First-principles data

## rhombohedral strontium manganese trioxide (SrMnO3) in R-3m, no. 166
DFT-HSE06 results
maximum local moment m_max: 2.52 μB
saturation magnetization: 0.00 T
energetic preference for ferromagnetism over the lowest-lying alternative ordering: -88 meV per magnetic atom
experiment: SrMnO3 (cubic, Pm-3m): ordered moment 2.6 μB (for Mn, 77 K)

## tetragonal Ga4 In2 N8 Sn1 Zn1 in P-4, no. 81
DFT-r2SCAN results
formation enthalpy: -0.3 eV per atom

## trigonal B8 Hf3 Hg2 N1 Pb1 Sc3 in P3m1, no. 156
DFT-r2SCAN results
remark: with spin-orbit coupling
E_compound − E_competing phases: 93 meV/atom

## trigonal C2 Ga2 Ta3 in P-3m1, no. 164, (0001) facet, slab: large
RPBE results
CO adsorption energy using the revised PBE functional of Hammer, Hansen and Nørskov: -0.57 eV

## cubic Cu1 Si1 Sr1 in P213, no. 198
DFT-r2SCAN results
atomic volume: 22 Å^3/atom

## triclinic Cu1 Fe2 Mo3 O12 in P-1, no. 2
r2SCAN+U results
formation enthalpy: -1.7 eV per atom

## tetragonal Ba6 S14 Zn6 Zr1 in I4/mcm, no. 140
HSEsol results
magnetic moment per atom: 0.0 μB/atom

## BaPbS2 in R-3m
r2SCAN+rVV10 results
theoretical density: 5.78 g/cm3
E_compound − E_competing phases: 20 meV/atom
cohesion energy: 4.41 eV per atom

## orthorhombic Bi1 Pb1 Rh1 in Fmmm, no. 69, (131) facet
DFT-r2SCAN results
specific surface energy: 0.4 J m⁻²

## rhombohedral Ba7 O24 Sn9 in R3m, no. 160
DFT-r2SCAN results
atomic volume: 14 Å^3/atom

## monoclinic Ca2 Mn1 N2 in C2/m, no. 12
DFT-r2SCAN results
K_0: 85 GPa

## triclinic Ir1 Mo1 O48 Sr6 Ti5 V11 in P1, no. 1
DFT-r2SCAN results
atomic volume: 14 Å^3/atom